DFT results

DFT (LDA) gives Hg6S2Se3Te [No. 156] (+1% equibiaxial strain in (0001)) a cell volume per atom of 27.9 Å^3/atom.